Computed values

When the reaction SiH2Cl2(g) → SiH2Cl* + Cl* (dissociative adsorption; SiH2Cl goes to the Ge rest atom and Cl to the Ge adatom) at an adatom and the nearest rest atom (bare Ge and bare Ge) on clean germanium (111) surface with a 2×2 array of adatoms (slab model with a 1.66 nm² lateral cell) is calculated with r2SCAN+rVV10, the zero-point energy correction to the activation energy from the adsorbed state is -0.01 eV, the ZPE contribution to the saddle-point energy relative to the separated reactants is -0.01 eV, the ZPE correction to the adsorption energy of the unreacted adsorbed state is 0.01 eV and the zero-point correction to ΔE_rxn, from the separated reactants to the product is 0.01 eV.
We ran r2SCAN+rVV10 on the reaction O-AlMe2* + O → O-AlMe(CH2)* + OH (hydrogen abstraction by a radical; following O-H* + AlMe3 → O-AlMe2* + CH4; the grafted Al is bonded to one O and one OH of the surface) on α-cristobalite SiO2(101) with 4.9 single Si-OH groups per nm² (slab model with a 1.63 nm² lateral cell) and found that its zero-point energy correction to the activation energy from the adsorbed state is -0.05 eV, its ZPE contribution to the saddle-point energy relative to the separated reactants is -0.03 eV, its ZPE correction to the adsorption energy of the unreacted adsorbed state is 0.02 eV and its ZPE contribution to the overall reaction energy, with reactants and products both at infinite separation is -0.13 eV.
When the reaction H* + H* → H2(g) (recombinative desorption; both atoms leave one Si atom) with both atoms from the first of two neighbouring top atoms that aren't dimerised (SiH-H and GeH-H) on H-terminated Si(001)-(2×1) (slab model with a 2.36 nm² lateral cell) is calculated with r2SCAN+rVV10, the change in activation barrier due to zero-point energy is -0.11 eV and the zero-point vibrational energy (ZPVE) correction to the reaction energy for forming the separated products is -0.15 eV.
We ran r2SCAN+rVV10 on the reaction Si (second layer) + Ge (top layer) → Si (top layer) + Ge (second layer) (direct exchange between the top two layers; the two bonded atoms swap places directly, with no adatom or vacancy to help) on otherwise bare Si(001)-2×1 surface with a full top layer of Ge atoms (slab model with a 2.36 nm² lateral cell) and found that its change in activation barrier due to zero-point energy is -0.04 eV and its zero-point vibrational contribution to the energy of reaction is 0.00 eV.
We ran r2SCAN+rVV10 on the ligand transfer O* + CCl4 → O-CCl3* + Cl*, which hands Cl to a top Al atom (originally bonded to 3 O) on bare (0001) surface of α-Al2O3 (periodic surface cell, 1.37 nm² in area) (remark: the saddle may be that of another motion) and found that its zero-point correction to the activation barrier from the adsorbed state is 0.00 eV and its change in zero-point energy from the separated reactants to the transition state is 0.02 eV.